At the vdW-DF-C09 level, GaInCu2O4 (space group P-3m1) shows a computed direct gap Eg,dir of 0.880 eV.
At the TASK level, rock salt lithium hydride (ε = +2% along [111], all other strain components zero) shows a computed direct gap Eg,dir of 5.378 eV.
According to LDA, SnZn2GeO6 (space group R3) has a computed direct gap Eg,dir of 2.152 eV.
According to LDA, ordered W0.75Mo0.25Te2 (space group P-6m2) (-3% equibiaxial strain in (0001)) has a computed direct gap Eg,dir of 1.088 eV.